Computed values

formula & system & method & remark & C_Q(¹⁷O) [MHz] \\
\hline
amorphous InGaZnO4 with a low mass density of 4.75 g cm⁻³ & O atom (bonded to 2 In and 2 Zn; 2.73 Å from the defect) at an O vacancy (charge +2; the missing O was bonded to 1 In, 1 Ga and 1 Zn; nearest metals Zn at 1.7 Å, In at 2.3 Å, Ga at 2.3 Å, Ga at 3.3 Å and Zn at 3.5 Å) & LAK on r²SCAN geometries & such values missed their lab check; a learned potential made the glass & 2.48 \\